As3NSi3 (space group #176), biaxially strained by +1.5% in the (0001) plane | GGA-PBEsol | theoretical smallest direct gap 1.170 eV